Relaxed structures from a DFT study of a neutral P atom on As's site in clean InAs(001)-β2(2×4)

They can include metastable forms and reference structures, such as a clean host or a free molecule. Learned potentials proposed many of the starting structures, and made any amorphous part.

A slab (As87H24In76P), relaxed in r2SCAN+rVV10 with the first 56 atoms held:
188
Lattice="17.2042 0 0 0 17.2042 0 0 0 27.5" pbc="T T F"
H 0.987 0 6
H 3.314 0 6
H 7.615 0 6
H 9.589 0 6
H 11.916 0 6
H 16.217 0 6
H 3.314 4.301 6
H 5.288 4.301 6
H 7.615 4.301 6
H 11.916 4.301 6
H 13.89 4.301 6
H 16.217 4.301 6
H 0.987 8.602 6
H 3.314 8.602 6
H 7.615 8.602 6
H 9.589 8.602 6
H 11.916 8.602 6
H 16.217 8.602 6
H 3.314 12.903 6
H 5.288 12.903 6
H 7.615 12.903 6
H 11.916 12.903 6
H 13.89 12.903 6
H 16.217 12.903 6
As 2.15 0 6.994
As 6.452 0 6.994
As 10.753 0 6.994
As 15.054 0 6.994
As 2.15 4.301 6.994
As 6.452 4.301 6.994
As 10.753 4.301 6.994
As 15.054 4.301 6.994
As 2.15 8.602 6.994
As 6.452 8.602 6.994
As 10.753 8.602 6.994
As 15.054 8.602 6.994
As 2.15 12.903 6.994
As 6.452 12.903 6.994
As 10.753 12.903 6.994
As 15.054 12.903 6.994
In 2.15 2.15 8.514
In 6.452 2.15 8.514
In 10.753 2.15 8.514
In 15.054 2.15 8.514
In 2.15 6.452 8.514
In 6.452 6.452 8.514
In 10.753 6.452 8.514
In 15.054 6.452 8.514
In 2.15 10.753 8.514
In 6.452 10.753 8.514
In 10.753 10.753 8.514
In 15.054 10.753 8.514
In 2.15 15.054 8.514
In 6.452 15.054 8.514
In 10.753 15.054 8.514
In 15.054 15.054 8.514
As 4.318 2.102 10.049
As 12.927 2.097 10.043
As 0.021 2.175 10.045
As 0.023 6.426 10.028
As 8.622 6.419 10.024
As 4.325 6.503 10.023
As 12.924 6.509 10.027
As 4.318 10.705 10.049
As 12.927 10.7 10.043
As 0.021 10.77 10.045
As 0.023 15.027 10.028
As 8.622 15.02 10.024
As 4.324 15.105 10.023
As 12.924 15.111 10.027
As 8.633 2.18 10.053
As 8.633 10.774 10.053
In 4.353 4.318 11.494
In 12.971 4.309 11.481
In 8.682 8.578 11.544
In 4.351 12.921 11.496
In 12.972 12.913 11.481
In 0.058 17.194 11.549
In 8.676 17.185 11.536
In 0.115 4.31 11.575
In 8.745 4.32 11.589
In 0.055 8.588 11.555
In 4.419 8.587 11.621
In 13.034 8.596 11.632
In 0.12 12.907 11.57
In 8.739 12.916 11.583
In 4.416 17.188 11.623
In 13.035 17.197 11.632
As 6.523 4.297 13.001
As 15.117 4.34 13.015
As 6.522 12.899 13.001
As 15.124 12.934 13.008
As 2.249 4.347 13.075
As 10.894 4.357 13.084
As 10.835 8.544 13.101
As 2.222 8.557 13.092
As 6.569 8.598 13.124
As 2.247 12.953 13.079
As 10.888 12.951 13.076
As 2.219 17.155 13.094
As 6.567 17.199 13.123
As 10.828 17.153 13.09
As 15.164 8.566 13.161
As 15.17 17.174 13.155
In 2.278 2.165 14.517
In 10.796 2.166 14.508
In 15.139 2.212 14.55
In 2.28 10.77 14.518
In 10.798 10.767 14.51
In 6.536 2.192 14.578
In 6.549 6.4 14.574
In 6.538 10.795 14.579
In 15.137 10.811 14.551
In 6.536 15.001 14.573
In 2.15 6.432 14.692
In 10.978 6.43 14.725
In 15.102 6.386 14.68
In 2.145 15.034 14.705
In 10.931 15.033 14.7
In 15.141 14.987 14.66
As 0.138 2.221 15.991
As 12.935 2.212 15.985
As 0.138 10.82 15.99
As 12.935 10.78 15.989
As 4.389 2.219 16.084
As 8.688 2.232 16.078
As 4.388 6.374 16.093
As 8.714 6.362 16.088
As 4.39 10.822 16.086
As 8.689 10.831 16.079
As 4.384 14.975 16.098
As 8.692 14.964 16.091
As 0.003 6.411 16.285
P 13.072 6.417 16.266
As 0.006 15.015 16.308
As 13.071 15.017 16.302
In 8.721 -0.001 17.444
In 8.727 8.598 17.447
In 4.352 -0.001 17.468
In 4.356 8.6 17.466
In 13.281 8.685 17.531
In 13.284 0.161 17.578
In 16.994 0.162 17.574
In 17.007 8.749 17.561
In 13.181 4.212 17.69
In 4.453 4.295 17.736
In 8.635 4.297 17.742
In 13.178 12.737 17.744
In 4.45 12.896 17.741
In 8.63 12.895 17.743
In 17.11 4.166 17.756
In 17.095 12.752 17.765
As 2.11 0.01 18.912
As 6.543 0.002 18.873
As 10.96 0.006 18.892
As 2.115 8.612 18.909
As 6.547 8.601 18.872
As 10.97 8.6 18.888
As 10.861 4.293 19.247
As 15.137 0.919 19.31
As 15.119 3.417 19.345
As 2.242 4.285 19.268
As 15.127 9.436 19.286
As 2.236 12.886 19.27
As 10.849 12.885 19.262
As 6.543 4.289 19.414
As 15.129 11.934 19.368
As 6.541 12.891 19.419
In 2.903 1.989 20.412
In 10.197 1.995 20.392
In 2.891 6.602 20.38
In 10.194 6.598 20.368
In 2.903 10.591 20.412
In 10.198 10.583 20.395
In 2.889 15.204 20.381
In 10.197 15.204 20.374
In 6.548 1.882 20.71
In 6.547 6.704 20.694
In 6.549 10.48 20.71
In 6.547 15.309 20.695
As 4.468 1.226 22.321
As 8.639 1.234 22.309
As 4.459 7.342 22.3
As 8.639 7.342 22.295
As 4.467 9.824 22.319
As 8.639 9.824 22.309
As 4.458 15.948 22.299
As 8.639 15.955 22.297

A slab (As87H24In76P), relaxed in r2SCAN+rVV10 with the first 56 atoms held:
188
Lattice="17.2042 0 0 0 17.2042 0 0 0 27.5" pbc="T T F"
H 0.987 0 6
H 3.314 0 6
H 7.615 0 6
H 9.589 0 6
H 11.916 0 6
H 16.217 0 6
H 3.314 4.301 6
H 5.288 4.301 6
H 7.615 4.301 6
H 11.916 4.301 6
H 13.89 4.301 6
H 16.217 4.301 6
H 0.987 8.602 6
H 3.314 8.602 6
H 7.615 8.602 6
H 9.589 8.602 6
H 11.916 8.602 6
H 16.217 8.602 6
H 3.314 12.903 6
H 5.288 12.903 6
H 7.615 12.903 6
H 11.916 12.903 6
H 13.89 12.903 6
H 16.217 12.903 6
As 2.15 0 6.994
As 6.452 0 6.994
As 10.753 0 6.994
As 15.054 0 6.994
As 2.15 4.301 6.994
As 6.452 4.301 6.994
As 10.753 4.301 6.994
As 15.054 4.301 6.994
As 2.15 8.602 6.994
As 6.452 8.602 6.994
As 10.753 8.602 6.994
As 15.054 8.602 6.994
As 2.15 12.903 6.994
As 6.452 12.903 6.994
As 10.753 12.903 6.994
As 15.054 12.903 6.994
In 2.15 2.15 8.514
In 6.452 2.15 8.514
In 10.753 2.15 8.514
In 15.054 2.15 8.514
In 2.15 6.452 8.514
In 6.452 6.452 8.514
In 10.753 6.452 8.514
In 15.054 6.452 8.514
In 2.15 10.753 8.514
In 6.452 10.753 8.514
In 10.753 10.753 8.514
In 15.054 10.753 8.514
In 2.15 15.054 8.514
In 6.452 15.054 8.514
In 10.753 15.054 8.514
In 15.054 15.054 8.514
As 4.318 2.103 10.048
As 12.926 2.097 10.042
As 0.022 2.171 10.042
As 8.631 2.178 10.048
As 0.022 6.431 10.031
As 8.624 6.426 10.028
As 4.325 6.503 10.024
As 12.924 6.509 10.027
As 4.318 10.705 10.048
As 12.927 10.699 10.043
As 0.022 10.773 10.043
As 0.022 15.023 10.031
As 8.624 15.015 10.028
As 4.324 15.104 10.024
As 12.924 15.111 10.027
As 8.632 10.779 10.05
In 4.352 4.318 11.495
In 12.972 4.31 11.48
In 8.685 8.59 11.547
In 4.352 12.919 11.495
In 12.971 12.913 11.481
In 0.059 17.193 11.547
In 8.675 17.184 11.534
In 0.121 4.307 11.568
In 8.739 4.317 11.581
In 0.054 8.597 11.557
In 4.418 8.587 11.622
In 13.034 8.594 11.632
In 0.114 12.903 11.577
In 8.747 12.911 11.592
In 4.417 17.189 11.621
In 13.035 17.198 11.63
As 6.522 4.298 13
As 15.124 4.33 13.004
As 6.523 12.899 13.001
As 15.116 12.923 13.016
As 2.248 4.348 13.077
As 10.887 4.346 13.073
As 2.221 8.555 13.094
As 6.569 8.597 13.124
As 10.837 8.567 13.106
As 10.896 12.937 13.087
As 2.248 12.951 13.078
As 2.22 17.157 13.092
As 6.567 17.2 13.122
As 10.827 17.158 13.088
As 15.162 8.581 13.163
As 15.17 17.177 13.152
In 2.279 2.166 14.517
In 10.799 2.166 14.516
In 2.273 10.769 14.518
In 6.536 2.193 14.576
In 15.141 2.212 14.553
In 6.537 6.399 14.575
In 6.548 10.795 14.577
In 10.861 10.769 14.558
In 15.094 10.812 14.58
In 6.537 15.002 14.573
In 2.15 6.431 14.699
In 10.928 6.431 14.69
In 15.139 6.385 14.652
In 2.149 15.035 14.698
In 10.927 15.035 14.688
In 15.14 14.989 14.651
As 0.139 2.219 15.993
As 12.94 2.199 15.993
As 0.123 10.822 15.986
P 12.952 10.798 15.99
As 4.391 2.219 16.084
As 8.686 2.231 16.079
As 4.385 6.373 16.098
As 8.694 6.363 16.092
As 4.392 10.821 16.08
As 8.706 10.834 16.074
As 4.384 14.975 16.097
As 8.693 14.963 16.09
As 0.009 6.411 16.294
As 13.066 6.427 16.29
As 0.008 15.016 16.294
As 13.065 15.011 16.286
In 8.721 8.604 17.445
In 8.723 17.202 17.444
In 4.352 8.602 17.465
In 13.272 8.79 17.531
In 4.355 17.202 17.467
In 13.288 0.142 17.579
In 17.002 0.154 17.569
In 16.997 8.756 17.564
In 13.182 4.159 17.746
In 4.453 4.292 17.74
In 8.632 4.294 17.743
In 13.175 12.716 17.689
In 4.449 12.894 17.737
In 8.63 12.893 17.742
In 17.106 4.159 17.762
In 17.1 12.76 17.756
As 2.114 0.01 18.911
As 6.545 -0.001 18.873
As 10.961 0.012 18.893
As 2.109 8.612 18.909
As 6.543 8.602 18.872
As 10.965 8.621 18.886
As 10.858 12.88 19.245
As 15.147 0.879 19.315
As 2.241 4.283 19.27
As 10.85 4.284 19.263
As 15.124 9.483 19.287
As 15.116 11.974 19.347
As 2.236 12.886 19.267
As 15.138 3.375 19.374
As 6.543 4.286 19.419
As 6.539 12.888 19.414
In 2.903 1.988 20.414
In 10.187 1.988 20.408
In 2.89 6.602 20.378
In 10.203 6.608 20.36
In 2.9 10.591 20.411
In 10.184 10.594 20.398
In 2.89 15.203 20.379
In 10.204 15.197 20.359
In 6.548 1.876 20.714
In 6.547 6.704 20.692
In 6.544 10.481 20.711
In 6.547 15.302 20.692
As 4.466 1.222 22.323
As 8.632 1.214 22.32
As 4.459 7.342 22.297
As 8.643 7.345 22.288
As 4.463 9.824 22.319
As 8.632 9.827 22.313
As 4.46 15.944 22.298
As 8.644 15.935 22.288

A slab (As87H24In76P), relaxed in r2SCAN+rVV10 with the first 56 atoms held:
188
Lattice="17.2042 0 0 0 17.2042 0 0 0 27.5" pbc="T T F"
H 0.987 0 6
H 3.314 0 6
H 7.615 0 6
H 9.589 0 6
H 11.916 0 6
H 16.217 0 6
H 3.314 4.301 6
H 5.288 4.301 6
H 7.615 4.301 6
H 11.916 4.301 6
H 13.89 4.301 6
H 16.217 4.301 6
H 0.987 8.602 6
H 3.314 8.602 6
H 7.615 8.602 6
H 9.589 8.602 6
H 11.916 8.602 6
H 16.217 8.602 6
H 3.314 12.903 6
H 5.288 12.903 6
H 7.615 12.903 6
H 11.916 12.903 6
H 13.89 12.903 6
H 16.217 12.903 6
As 2.15 0 6.994
As 6.452 0 6.994
As 10.753 0 6.994
As 15.054 0 6.994
As 2.15 4.301 6.994
As 6.452 4.301 6.994
As 10.753 4.301 6.994
As 15.054 4.301 6.994
As 2.15 8.602 6.994
As 6.452 8.602 6.994
As 10.753 8.602 6.994
As 15.054 8.602 6.994
As 2.15 12.903 6.994
As 6.452 12.903 6.994
As 10.753 12.903 6.994
As 15.054 12.903 6.994
In 2.15 2.15 8.514
In 6.452 2.15 8.514
In 10.753 2.15 8.514
In 15.054 2.15 8.514
In 2.15 6.452 8.514
In 6.452 6.452 8.514
In 10.753 6.452 8.514
In 15.054 6.452 8.514
In 2.15 10.753 8.514
In 6.452 10.753 8.514
In 10.753 10.753 8.514
In 15.054 10.753 8.514
In 2.15 15.054 8.514
In 6.452 15.054 8.514
In 10.753 15.054 8.514
In 15.054 15.054 8.514
As 4.318 2.103 10.047
As 12.926 2.097 10.042
As 0.022 2.171 10.042
As 8.631 2.178 10.049
As 0.023 6.425 10.027
As 8.619 6.429 10.029
As 4.328 6.512 10.028
As 12.924 6.508 10.026
As 12.926 10.7 10.041
As 0.023 10.774 10.042
As 0.023 15.028 10.027
As 8.622 15.02 10.024
As 4.325 15.104 10.023
As 12.924 15.111 10.026
As 4.321 10.696 10.053
As 8.628 10.77 10.054
In 4.354 4.321 11.49
In 12.971 4.31 11.48
In 0.067 8.591 11.547
In 4.354 12.917 11.49
In 12.971 12.913 11.48
In 0.058 17.194 11.548
In 8.677 17.185 11.535
In 0.121 4.306 11.569
In 8.739 4.318 11.578
In 4.462 8.587 11.644
In 8.631 8.584 11.565
In 13.026 8.595 11.628
In 0.121 12.908 11.569
In 8.739 12.914 11.579
In 4.417 17.189 11.62
In 13.035 17.198 11.63
As 6.523 4.316 12.997
As 15.124 4.331 13.004
As 6.522 12.88 12.997
As 15.124 12.933 13.004
As 10.887 4.349 13.073
As 2.25 4.351 13.074
As 2.238 8.555 13.085
P 6.565 8.596 13.104
As 10.813 8.554 13.086
As 15.169 8.573 13.147
As 2.25 12.949 13.074
As 10.887 12.947 13.073
As 2.22 17.157 13.09
As 6.568 17.199 13.121
As 10.828 17.156 13.089
As 15.169 17.176 13.153
In 2.278 2.168 14.512
In 10.799 2.167 14.511
In 6.539 6.457 14.527
In 6.539 10.736 14.529
In 2.28 10.766 14.514
In 10.799 10.765 14.513
In 15.14 10.811 14.549
In 6.537 2.203 14.568
In 15.139 2.212 14.551
In 6.538 14.991 14.564
In 2.153 6.436 14.694
In 10.928 6.435 14.693
In 15.141 6.387 14.651
In 2.15 15.033 14.693
In 10.93 15.032 14.692
In 15.141 14.987 14.653
As 0.138 2.22 15.989
As 12.938 2.199 15.991
As 0.139 10.82 15.988
As 12.939 10.799 15.99
As 4.391 2.22 16.075
As 8.685 2.232 16.072
As 4.399 6.384 16.074
As 8.682 6.374 16.072
As 4.404 10.809 16.062
As 8.674 10.821 16.059
As 4.387 14.974 16.088
As 8.692 14.963 16.085
As 0.012 6.414 16.291
As 13.069 6.417 16.292
As 0.011 15.015 16.293
As 13.068 15.018 16.294
In 8.723 -0.001 17.439
In 8.727 8.601 17.444
In 4.355 8.6 17.46
In 4.357 17.202 17.456
In 13.288 0.147 17.578
In 17 0.155 17.564
In 13.288 8.748 17.579
In 17.001 8.756 17.565
In 13.179 4.153 17.746
In 4.461 4.302 17.719
In 8.623 4.302 17.727
In 13.181 12.753 17.745
In 4.461 12.886 17.719
In 8.623 12.887 17.727
In 17.105 4.16 17.757
In 17.104 12.76 17.756
As 2.116 0.01 18.898
As 6.544 0 18.866
As 10.958 0.01 18.893
As 2.115 8.611 18.903
As 6.546 8.602 18.87
As 10.96 8.612 18.898
As 2.248 12.882 19.249
As 15.148 0.88 19.313
As 2.248 4.288 19.251
As 10.839 4.288 19.253
As 15.149 9.48 19.314
As 10.839 12.881 19.252
As 15.139 3.376 19.373
As 6.54 4.29 19.41
As 15.14 11.976 19.372
As 6.54 12.886 19.41
In 2.905 1.991 20.398
In 10.178 1.99 20.397
In 2.891 6.601 20.373
In 10.189 6.602 20.371
In 2.902 10.59 20.405
In 10.179 10.59 20.405
In 2.892 15.201 20.365
In 10.188 15.201 20.363
In 6.543 1.879 20.704
In 6.543 6.704 20.691
In 6.542 10.479 20.709
In 6.542 15.304 20.686
As 4.461 1.225 22.312
As 8.625 1.222 22.314
As 4.454 7.341 22.297
As 8.631 7.342 22.298
As 4.46 9.822 22.317
As 8.624 9.825 22.319
As 4.453 15.947 22.288
As 8.632 15.944 22.291

A slab (As87H24In76P), relaxed in r2SCAN+rVV10 with the first 56 atoms held:
188
Lattice="17.2042 0 0 0 17.2042 0 0 0 27.5" pbc="T T F"
H 0.987 0 6
H 3.314 0 6
H 7.615 0 6
H 9.589 0 6
H 11.916 0 6
H 16.217 0 6
H 3.314 4.301 6
H 5.288 4.301 6
H 7.615 4.301 6
H 11.916 4.301 6
H 13.89 4.301 6
H 16.217 4.301 6
H 0.987 8.602 6
H 3.314 8.602 6
H 7.615 8.602 6
H 9.589 8.602 6
H 11.916 8.602 6
H 16.217 8.602 6
H 3.314 12.903 6
H 5.288 12.903 6
H 7.615 12.903 6
H 11.916 12.903 6
H 13.89 12.903 6
H 16.217 12.903 6
As 2.15 0 6.994
As 6.452 0 6.994
As 10.753 0 6.994
As 15.054 0 6.994
As 2.15 4.301 6.994
As 6.452 4.301 6.994
As 10.753 4.301 6.994
As 15.054 4.301 6.994
As 2.15 8.602 6.994
As 6.452 8.602 6.994
As 10.753 8.602 6.994
As 15.054 8.602 6.994
As 2.15 12.903 6.994
As 6.452 12.903 6.994
As 10.753 12.903 6.994
As 15.054 12.903 6.994
In 2.15 2.15 8.514
In 6.452 2.15 8.514
In 10.753 2.15 8.514
In 15.054 2.15 8.514
In 2.15 6.452 8.514
In 6.452 6.452 8.514
In 10.753 6.452 8.514
In 15.054 6.452 8.514
In 2.15 10.753 8.514
In 6.452 10.753 8.514
In 10.753 10.753 8.514
In 15.054 10.753 8.514
In 2.15 15.054 8.514
In 6.452 15.054 8.514
In 10.753 15.054 8.514
In 15.054 15.054 8.514
As 4.317 2.103 10.047
As 12.927 2.097 10.042
As 0.022 2.171 10.042
As 8.631 2.177 10.049
As 0.022 6.425 10.027
As 8.626 6.431 10.031
As 4.325 6.502 10.023
As 12.921 6.516 10.032
As 4.318 10.706 10.048
As 12.923 10.692 10.047
As 0.022 10.775 10.042
As 0.023 15.028 10.028
As 8.622 15.019 10.024
As 4.325 15.105 10.023
As 12.924 15.11 10.027
As 8.636 10.767 10.056
In 4.352 4.317 11.494
In 12.97 4.312 11.475
In 0.048 8.592 11.546
In 4.352 12.921 11.495
In 12.969 12.91 11.476
In 0.058 17.194 11.548
In 8.677 17.184 11.535
In 0.12 4.305 11.569
In 8.741 4.318 11.576
In 4.428 8.587 11.617
In 8.728 8.583 11.568
In 0.119 12.909 11.569
In 8.743 12.912 11.578
In 4.417 17.189 11.62
In 13.035 17.197 11.631
In 12.987 8.595 11.656
As 6.524 4.299 12.997
As 15.122 4.333 13.003
As 6.524 12.897 12.997
As 15.122 12.932 13.004
As 2.249 4.35 13.075
As 10.887 4.362 13.071
As 2.221 8.555 13.083
As 6.584 8.598 13.116
P 10.832 8.558 13.08
As 15.151 8.575 13.147
As 10.888 12.928 13.076
As 2.248 12.952 13.076
As 2.22 17.157 13.091
As 6.568 17.2 13.12
As 10.828 17.155 13.09
As 15.17 17.177 13.154
In 2.278 2.166 14.514
In 10.798 2.174 14.508
In 15.14 2.214 14.55
In 10.803 10.712 14.475
In 2.279 10.766 14.511
In 6.536 2.194 14.573
In 6.538 6.403 14.57
In 10.925 6.486 14.645
In 6.539 10.792 14.575
In 15.138 10.812 14.551
In 6.537 15 14.567
In 2.148 6.436 14.692
In 15.138 6.389 14.65
In 2.147 15.035 14.697
In 10.93 15.023 14.689
In 15.141 14.986 14.652
As 0.139 2.223 15.99
As 12.936 2.2 15.986
As 0.139 10.823 15.988
As 12.929 10.793 15.978
As 4.389 2.219 16.081
As 8.688 2.232 16.075
As 4.384 6.375 16.091
As 8.705 6.372 16.073
As 4.39 10.819 16.079
As 8.701 10.822 16.061
As 4.385 14.975 16.092
As 8.694 14.963 16.086
As 0.01 6.417 16.289
As 13.052 6.428 16.27
As 0.009 15.018 16.295
As 13.067 15.019 16.29
In 8.724 8.6 17.445
In 8.727 17.202 17.441
In 4.356 8.6 17.463
In 4.356 17.202 17.462
In 13.288 0.149 17.575
In 16.997 0.159 17.566
In 13.29 8.747 17.571
In 16.999 8.758 17.564
In 13.169 4.164 17.73
In 4.453 4.295 17.732
In 8.641 4.302 17.728
In 13.168 12.75 17.734
In 4.452 12.895 17.731
In 8.64 12.888 17.728
In 17.108 4.165 17.756
In 17.105 12.762 17.756
As 2.112 0.01 18.904
As 6.547 0 18.868
As 10.962 0.009 18.894
As 2.112 8.611 18.905
As 6.545 8.603 18.873
As 10.963 8.611 18.896
As 15.143 0.895 19.311
As 2.242 4.285 19.264
As 10.847 4.288 19.262
As 15.145 9.483 19.311
As 2.24 12.885 19.263
As 10.846 12.884 19.263
As 15.131 3.39 19.363
As 6.547 4.292 19.404
As 15.13 11.976 19.363
As 6.546 12.886 19.404
In 2.905 1.988 20.403
In 10.184 1.989 20.399
In 2.889 6.602 20.376
In 10.198 6.605 20.374
In 2.903 10.59 20.405
In 10.183 10.588 20.403
In 2.889 15.203 20.372
In 10.198 15.204 20.369
In 6.549 1.884 20.703
In 6.546 6.701 20.691
In 6.547 10.485 20.709
In 6.549 15.3 20.684
As 4.469 1.22 22.31
As 8.628 1.221 22.314
As 4.458 7.346 22.293
As 8.633 7.344 22.297
As 4.465 9.827 22.316
As 8.627 9.825 22.319
As 4.461 15.943 22.288
As 8.634 15.944 22.292

A slab (As87H24In76P), relaxed in r2SCAN+rVV10 with the first 56 atoms held:
188
Lattice="17.2042 0 0 0 17.2042 0 0 0 27.5" pbc="T T F"
H 0.987 0 6
H 3.314 0 6
H 7.615 0 6
H 9.589 0 6
H 11.916 0 6
H 16.217 0 6
H 3.314 4.301 6
H 5.288 4.301 6
H 7.615 4.301 6
H 11.916 4.301 6
H 13.89 4.301 6
H 16.217 4.301 6
H 0.987 8.602 6
H 3.314 8.602 6
H 7.615 8.602 6
H 9.589 8.602 6
H 11.916 8.602 6
H 16.217 8.602 6
H 3.314 12.903 6
H 5.288 12.903 6
H 7.615 12.903 6
H 11.916 12.903 6
H 13.89 12.903 6
H 16.217 12.903 6
As 2.15 0 6.994
As 6.452 0 6.994
As 10.753 0 6.994
As 15.054 0 6.994
As 2.15 4.301 6.994
As 6.452 4.301 6.994
As 10.753 4.301 6.994
As 15.054 4.301 6.994
As 2.15 8.602 6.994
As 6.452 8.602 6.994
As 10.753 8.602 6.994
As 15.054 8.602 6.994
As 2.15 12.903 6.994
As 6.452 12.903 6.994
As 10.753 12.903 6.994
As 15.054 12.903 6.994
In 2.15 2.15 8.514
In 6.452 2.15 8.514
In 10.753 2.15 8.514
In 15.054 2.15 8.514
In 2.15 6.452 8.514
In 6.452 6.452 8.514
In 10.753 6.452 8.514
In 15.054 6.452 8.514
In 2.15 10.753 8.514
In 6.452 10.753 8.514
In 10.753 10.753 8.514
In 15.054 10.753 8.514
In 2.15 15.054 8.514
In 6.452 15.054 8.514
In 10.753 15.054 8.514
In 15.054 15.054 8.514
As 12.926 2.096 10.041
As 0.023 2.17 10.042
As 0.023 6.427 10.027
As 8.618 6.41 10.029
As 4.329 6.489 10.031
As 12.924 6.51 10.026
As 4.318 10.704 10.047
As 12.927 10.7 10.041
As 0.022 10.773 10.042
As 8.632 10.778 10.049
As 0.023 15.028 10.027
As 8.622 15.021 10.024
As 4.325 15.105 10.023
As 12.924 15.111 10.026
As 4.323 2.115 10.055
As 8.627 2.185 10.054
In 4.406 4.317 11.529
In 12.961 4.311 11.478
In 0.059 8.592 11.549
In 8.675 8.58 11.532
In 4.353 12.92 11.494
In 12.972 12.912 11.479
In 0.059 17.193 11.549
In 8.675 17.188 11.532
In 0.13 4.306 11.565
In 8.687 4.314 11.609
In 4.419 8.583 11.615
In 13.034 8.596 11.63
In 0.12 12.908 11.567
In 8.74 12.917 11.582
In 4.42 17.193 11.615
In 13.033 17.197 11.63
P 6.526 4.3 12.997
As 15.124 4.33 12.997
As 6.523 12.9 12.999
As 15.124 12.933 13.005
As 6.568 0.013 13.119
As 2.265 4.349 13.07
As 10.869 4.347 13.067
As 2.223 8.553 13.089
As 6.568 8.581 13.118
As 10.827 8.552 13.088
As 10.889 12.949 13.074
As 2.249 12.951 13.075
As 2.223 17.159 13.089
As 10.827 17.157 13.088
As 15.169 8.573 13.151
As 15.169 17.176 13.151
In 2.278 2.169 14.513
In 6.538 2.244 14.532
In 10.799 2.168 14.512
In 15.139 2.213 14.547
In 6.539 6.353 14.531
In 2.279 10.767 14.512
In 10.8 10.765 14.511
In 15.141 6.383 14.648
In 6.538 10.786 14.57
In 15.139 10.812 14.55
In 6.538 15.012 14.567
In 2.151 6.429 14.693
In 10.928 6.427 14.691
In 2.15 15.036 14.692
In 10.93 15.035 14.691
In 15.141 14.989 14.651
As 0.137 2.22 15.987
As 12.939 2.199 15.989
As 0.139 10.82 15.988
As 12.939 10.799 15.99
As 4.402 2.229 16.062
As 8.676 2.24 16.06
As 4.396 6.364 16.076
As 8.684 6.354 16.074
As 4.391 10.82 16.076
As 8.687 10.831 16.074
As 4.387 14.977 16.089
As 8.693 14.967 16.087
As 0.01 6.412 16.289
As 13.069 6.414 16.289
As 0.01 15.016 16.291
As 13.069 15.019 16.292
In 4.366 0.008 17.448
In 8.716 0.008 17.432
In 4.366 8.593 17.448
In 8.717 8.594 17.433
In 13.286 0.147 17.578
In 17.003 0.155 17.564
In 13.286 8.745 17.577
In 17.003 8.754 17.564
In 13.179 4.153 17.743
In 4.452 4.294 17.728
In 8.633 4.294 17.735
In 13.18 12.755 17.742
In 4.453 12.896 17.729
In 8.631 12.896 17.737
In 17.104 4.16 17.754
In 17.104 12.762 17.752
As 2.123 0.016 18.892
As 6.545 0.002 18.869
As 10.953 0.016 18.887
As 2.122 8.607 18.892
As 6.546 8.599 18.868
As 10.954 8.608 18.888
As 15.148 0.883 19.309
As 2.242 4.285 19.259
As 10.844 4.286 19.262
As 15.148 9.483 19.308
As 2.241 12.888 19.258
As 10.845 12.887 19.261
As 15.139 3.379 19.37
As 6.541 4.287 19.408
As 15.14 11.979 19.368
As 6.54 12.889 19.408
In 2.905 1.99 20.403
In 10.178 1.99 20.403
In 2.892 6.601 20.372
In 10.188 6.603 20.37
In 2.904 10.589 20.396
In 10.177 10.588 20.397
In 2.893 15.208 20.364
In 10.188 15.208 20.363
In 6.542 1.883 20.705
In 6.541 6.699 20.688
In 6.542 10.482 20.703
In 6.543 15.303 20.686
As 4.462 1.221 22.314
As 8.622 1.222 22.316
As 4.455 7.345 22.293
As 8.628 7.342 22.295
As 4.461 9.827 22.311
As 8.623 9.824 22.312
As 4.454 15.944 22.29
As 8.63 15.944 22.292
